First-principles data

Q: What does DFT (r2SCAN) give for Ga4Co5Cr (P4/mmm)?
A: The average volume of chromium atoms by Bader partitioning is 10.0 Å³, the average volume of cobalt atoms by Bader partitioning is 12.0 Å³ and the average volume of gallium atoms by Bader partitioning is 11.5 Å³.

Task: estimate the DFT (r2SCAN) result for SrPt5Si3 (Cmcm).
Answer: first-neighbor distance r(Pt–Si) 2.28 angstrom and first-neighbor distance r(Sr–Si) 3.37 angstrom

Task: estimate the r2SCAN+U+rVV10 result for VLiCs2I6 (C2/m).
Answer: energy above the convex hull 0.0 meV per atom, calculated density 4.68 g/cm^3 and energy of formation including the spin-orbit interaction -1.243 eV/atom

Q: What does DFT (r2SCAN) give for Sn2Pt2TaLa (Pmn21)?
A: The first-neighbor distance r(Ta–Pt) is 2.52 angstrom, the first-neighbor distance r(Pt–Sn) is 2.67 angstrom and the first-neighbor distance r(La–Pt) is 2.96 angstrom.